Computed values

With DFT (r2SCAN), we obtain for SrRh6Bi4 in P-6m2, no. 187 an average interband ε₂ between 800 and 2500 nm of 31.
With DFT (r2SCAN), we obtain for Mg2ZrPd in F-43m, no. 216 an imaginary part of the dielectric constant due to interband transitions at 0.5 eV of 35, an imaginary part of the dielectric constant due to interband transitions at 0.75 eV of 30, an imaginary part of the dielectric constant due to interband transitions at 1 eV of 29, an imaginary part of the dielectric constant due to interband transitions at 1.25 eV of 40, an imaginary part of the dielectric constant due to interband transitions at 1.5 eV of 34 and an imaginary part of the dielectric constant due to interband transitions at 2 eV of 30.
Calculations on Y2SiBr2 in P-3m1, no. 164 with r2SCAN+rVV10 yield an energy above the convex hull of 0.0 meV per atom, a cohesive energy of the solid of 4.90 eV per atom and a volumetric mass density of 4.24 g/cc.
With DFT (r2SCAN), we obtain for LaZrNi2As2 in P-3m1, no. 164 a volume-normalized absorption cross section of a small nanosphere in water (400–700 nm) of 15 μm²/μm³ and a volume-normalized absorption cross section of a small nanosphere in water (700–1350 nm) of 6.7 μm²/μm³.
With DFT (r2SCAN), we obtain for Y2IrGe6 in Cmce, no. 64 an electron occupation of the 4d subshell per yttrium atom of 2.1, an occupied Y 4d band center relative to the Fermi level of -2.90 eV, an electron occupation of the 5d subshell per iridium atom of 8.1, an occupied Ir 5d band center relative to the Fermi level of -3.23 eV, an electron occupation of the 4s subshell per germanium atom of 1.4 and an occupied Ge 4s band center relative to the Fermi level of -8.87 eV.
With r2SCAN+rVV10, we obtain for UHSI in R3m, no. 160 an electron effective mass of 8.00 m₀.
With DFT (r2SCAN), we obtain for MgPd2Al9 in I41/amd a volume-normalized absorption cross section of a small nanosphere in water (400–700 nm) of 9.2 μm²/μm³ and a volume-normalized absorption cross section of a small nanosphere in water (700–1350 nm) of 2.5 μm²/μm³.
With DFT (r2SCAN), we obtain for LaAu2Ga2 in P4/nmm, no. 129 a ρλ along the worst axis of 20.7 ×10⁻¹⁶ Ω m².